Computed values

[PBEsol] trigonal GaB5P6 in P31m, no. 157: atomic volume = 12.7 Å³/atom
[r2SCAN] tetragonal Al4As3Sb in P-4m2, no. 115 (remark: without LO-TO splitting): top zone-centre optical mode = 380 cm⁻¹